First-principles data

reaction of adsorbed AlF with adsorbed H to form adsorbed Al and adsorbed HF on Mo(111) / rev-vdW-DF2 (remark: this method puts whole depositions too far uphill) / reaction energy (each species adsorbed separately): 1.69 eV
the reaction CCC(CH3)CO* + O* → CCC(CH2)CO* + OH* on Ru(10-15) / r2SCAN+rVV10//rev-vdW-DF2 (remark: not checked against measurements) / reaction energy (each species adsorbed separately): 0.34 eV
CCN* dissociation to C2* + N* at the (211) surface of iridium / optB88-vdW//rev-vdW-DF2 (remark: not checked against measurements) / reaction energy (each species adsorbed separately): -0.67 eV